Random substitution of hafnium by ruthenium in hafnium nitride (space group Fm-3m) (6% of Hf sites, equivalent to 2.9 per 100 total lattice sites) was studied in PBEsol (remark: many defects may have changed form on relaxing), where its typical dNN(Ru–Ru) equals 4.70 angstrom, its typical interatomic distance from ruthenium to the closest hafnium atom equals 2.65 angstrom, its typical interatomic distance from ruthenium to the closest nitrogen atom equals 2.05 angstrom, its typical dNN(Hf–Hf) equals 3.12 angstrom, its typical interatomic distance from hafnium to the closest nitrogen atom equals 2.21 angstrom and its typical dNN(N–N) equals 3.07 angstrom.